H-passivated Si(111) with a single H on every outermost Si atom, reaction Si-H* + InMe3 → Si-InMe2* + CH4 (ligand exchange on a hydrogen-ended surface), 1.15 nm² cell
functional: r2SCAN+rVV10
remark: its k-points omit Γ, so the gap may be too wide
energy of the slab's highest occupied state with respect to vacuum prior to reaction: -5.05 eV
vacuum-referenced LUMO level of the slab prior to the reaction: -3.62 eV
highest occupied level of the slab relative to the vacuum level after the reaction and removal of any gaseous product: -4.82 eV

pristine amorphous HfO2, inhibitor layer of aniline (bound by aniline → C6H6N* + H*), 1.19 nm² cell, 0.8 molecules per nm²
functional: r2SCAN+rVV10
remark: one patch of a glass that a learned potential made
energy of the highest occupied electronic state of the slab with respect to the vacuum level: -5.29 eV
lowest unoccupied level of the slab relative to vacuum: -2.52 eV

(101) face of low cristobalite (SiO2) bearing 4.9 F atoms per nm², etch step (*O)3SiF + FNO(g) → (*O)2SiF2 + *ONO (FNO breaking the Si-O back bond), 1.63 nm² cell
functional: r2SCAN+rVV10
energy of the highest occupied state of the initial slab, referenced to vacuum: -9.39 eV
E_LUMO − E_vac of the slab before reaction: -2.32 eV
outward dipole moment of the cell with the products adsorbed, relative to the unreacted surface: 0.28 e Å

HF-dosed fluorinated α-Al2O3(0001), 15.3 bridging F/nm² before dosing and 5.8 HF/nm² adsorbed, 1.37 nm² cell
functional: r2SCAN+rVV10
remark: a rebuilt layer, which a real surface needn't reach
valence band edge of the slab, referenced to the vacuum level: -8.89 eV
LUMO energy of the slab with respect to the vacuum level: -1.94 eV